At the r2SCAN+rVV10 level, ordered In0.5Al0.25Ga0.25S0.5Se0.5 [Pm, #6] (remark: doubtful: it includes the strain energy of another functional's geometry) shows an alloy formation enthalpy from the Pm parent compounds InGaSSe and InAlSSe of 3.683 meV/atom.